First-principles data

HSE predicts that Ti incorporated on the Zr sublattice next to Si incorporated on the Zr sublattice in monoclinic ZrO$_{2}$ (charge -1, spin 1/2, about C1 symmetry, nucleus: Zr with 7 O at 2.07 to 2.25 Å, 3.37 Å from the atom with the most spin) (remark: hardly checked against measurements for such a metal; the isotropic part is numerically unsure by about 3 MHz; the isotropic part lacks core polarization) has an A(⁹¹Zr) principal value (smallest in magnitude) of -2.90 MHz, an intermediate-magnitude principal value of the ⁹¹Zr hyperfine tensor of -3.36 MHz and a ⁹¹Zr hyperfine interaction tensor eigenvalue of greatest magnitude of -3.81 MHz.